{"formula": "ZrV₄W", "sg": "F4̄3m, cubic", "case": "at the lattice parameters of TiV₄W", "xc": "HSE06 hybrid DFT", "density of states within about 0.2 eV of the Fermi level [states/eV per atom]": 1.002}
{"formula": "TaPd₅", "sg": "Cmmm, orthorhombic", "case": "(010) in-plane biaxial strain of +2.4%", "xc": "DFT (PBEsol)", "density of states within about 0.2 eV of the Fermi level [states/eV per atom]": 0.536, "energy relative to the unstrained cell [meV/atom]": 12.82, "mean in-plane stress, positive in tension [GPa]": 5.539}
{"formula": "Cu₂CdPbS₂Te₂", "sg": "Fmm2, orthorhombic", "case": "P = 2 GPa", "xc": "HSE06 hybrid DFT", "density of states within about 0.2 eV of the Fermi level [states/eV per atom]": 0.042}
{"formula": "hexagonal zirconium monoxide", "sg": "P6̄2m, hexagonal", "case": "[0001]–[11̄00] shear strain: +5.4%", "xc": "BEEF-vdW", "density of states within about 0.2 eV of the Fermi level [states/eV per atom]": 0.047, "energy relative to the unstrained cell [meV/atom]": 14.79, "shear stress [GPa]": 6.634}
{"formula": "Ba2Li3Al", "sg": "Cm", "case": "on the lattice of Ba2Zn3Al", "xc": "DFT (PBEsol)", "remark": "doubtful: the average over energy may be far from the value at the Fermi level itself, and can even change the other way", "density of states within about 0.2 eV of the Fermi level [states/eV per atom]": 0.669}
{"formula": "Ca₂PdAu", "sg": "Amm2, orthorhombic", "xc": "rev-vdW-DF2", "density of states within about 0.2 eV of the Fermi level [states/eV per atom]": 0.412, "mean Fermi velocity [10⁵ m/s]": 5.625}
{"formula": "VO (vanadium monoxide)", "sg": "P4/nmm, tetragonal", "xc": "r2SCAN meta-GGA", "density of states within about 0.2 eV of the Fermi level [states/eV per atom]": 0.628, "mean Fermi velocity [10⁵ m/s]": 4.088}
{"formula": "MoCuAl₄", "sg": "I4/mmm, tetragonal", "xc": "SCAN", "density of states within about 0.2 eV of the Fermi level [states/eV per atom]": 0.153}
{"formula": "Ga₂N", "sg": "P6₃mc, hexagonal", "xc": "r2SCAN meta-GGA", "density of states within about 0.2 eV of the Fermi level [states/eV per atom]": 0.139}
{"formula": "D022 TaPt3", "sg": "I4/mmm", "xc": "HSE06 hybrid DFT", "density of states within about 0.2 eV of the Fermi level [states/eV per atom]": 0.267, "mean Fermi velocity [10⁵ m/s]": 7.148, "shear modulus (Hill average) [GPa]": 125.5, "Young's modulus (Hill average) [GPa]": 329.4, "elastic constant C11 [GPa]": 401.9, "elastic constant C12 [GPa]": 244.1}
{"formula": "AgInSe₂ (silver indium selenide)", "sg": "R3̄m, rhombohedral", "case": "(112̄0) in-plane biaxial strain of -1.5%", "xc": "TM", "density of states within about 0.2 eV of the Fermi level [states/eV per atom]": 0.250, "mean Fermi velocity [10⁵ m/s]": 3.693}
{"formula": "CdCoOS", "sg": "P4/nmm, tetragonal", "xc": "DFT (PBEsol)", "density of states within about 0.2 eV of the Fermi level [states/eV per atom]": 0.626, "spin polarisation near the Fermi level [%]": -24.88, "shear modulus (Hill average) [GPa]": 17.04, "Young's modulus (Hill average) [GPa]": 48.18, "elastic constant C11 [GPa]": 242.3, "elastic constant C12 [GPa]": 121.2}
{"formula": "Ir₃Zn", "sg": "Pmmm, orthorhombic", "xc": "r²SCAN+SOC", "density of states within about 0.2 eV of the Fermi level [states/eV per atom]": 0.804, "mean Fermi velocity [10⁵ m/s]": 3.395}
{"formula": "Au₂In₂B", "sg": "Immm, orthorhombic", "case": "at the lattice parameters of Ir₂In₂B", "xc": "DFT-LDA", "density of states within about 0.2 eV of the Fermi level [states/eV per atom]": 0.366}
{"formula": "Y2Ni4SnSi3", "sg": "Amm2", "xc": "DFT (PBEsol)", "density of states within about 0.2 eV of the Fermi level [states/eV per atom]": 0.628, "shear modulus (Hill average) [GPa]": 55.11, "Young's modulus (Hill average) [GPa]": 145.5, "Poisson's ratio (Hill average)": 0.320, "longitudinal speed of sound in a polycrystal [km/s]": 5.649, "transverse speed of sound in a polycrystal [km/s]": 2.907}
{"formula": "Sr₂PdPtPb₆", "sg": "Amm2, orthorhombic", "case": "at the lattice parameters of Sr₂PdPtSn₆", "xc": "r²SCAN+SOC", "density of states within about 0.2 eV of the Fermi level [states/eV per atom]": 0.307}
{"formula": "V₃Zn", "sg": "P4/mmm, tetragonal", "xc": "DFT-LDA", "density of states within about 0.2 eV of the Fermi level [states/eV per atom]": 0.964, "mean Fermi velocity [10⁵ m/s]": 2.617, "shear modulus (Hill average) [GPa]": 53.75, "Young's modulus (Hill average) [GPa]": 147.0, "elastic constant C11 [GPa]": 278.3, "elastic constant C12 [GPa]": 153.8}
{"formula": "delafossite PtCoO₂", "case": "[11̄00]–[112̄0] shear strain: +3%", "xc": "HSE06 hybrid DFT", "density of states within about 0.2 eV of the Fermi level [states/eV per atom]": 0.063, "energy relative to the unstrained cell [meV/atom]": 1.424, "shear stress [GPa]": 2.222}
{"formula": "YNi₂GeP", "sg": "I4mm, tetragonal", "xc": "LAK", "density of states within about 0.2 eV of the Fermi level [states/eV per atom]": 0.428}
{"formula": "YZrF₆", "sg": "Fm3̄m, cubic", "case": "+1% [110] uniaxial strain", "xc": "r2SCAN meta-GGA", "density of states within about 0.2 eV of the Fermi level [states/eV per atom]": 0.979, "energy relative to the unstrained cell [meV/atom]": -0.078, "uniaxial stress, positive in tension [GPa]": -0.087}
{"formula": "CoBi₂O₆", "sg": "P3̄1m, trigonal", "xc": "r2SCAN meta-GGA", "remark": "doubtful: two programs disagree under PBEsol", "density of states within about 0.2 eV of the Fermi level [states/eV per atom]": 0.278, "largest spin moment on one atom [μB]": 2.707}
{"formula": "Zn4TeSe3", "sg": "Pm-3m", "xc": "DFT (PBEsol)", "density of states within about 0.2 eV of the Fermi level [states/eV per atom]": 0.379, "shear modulus (Hill average) [GPa]": 34.93, "Young's modulus (Hill average) [GPa]": 91.10, "elastic constant C11 [GPa]": 133.7, "elastic constant C12 [GPa]": 49.37, "elastic constant C44 [GPa]": 30.79}
{"formula": "HfTiTe₄", "sg": "P2/m, monoclinic", "xc": "rVV10", "density of states within about 0.2 eV of the Fermi level [states/eV per atom]": 0.413, "shear modulus (Hill average) [GPa]": 19.45, "Young's modulus (Hill average) [GPa]": 48.46, "Poisson's ratio (Hill average)": 0.246}
{"formula": "Mn₂FeB₂", "sg": "Cmmm, orthorhombic", "xc": "r²SCAN+rVV10", "density of states within about 0.2 eV of the Fermi level [states/eV per atom]": 0.396, "spin polarisation near the Fermi level [%]": 1.93, "largest spin moment on one atom [μB]": 2.608}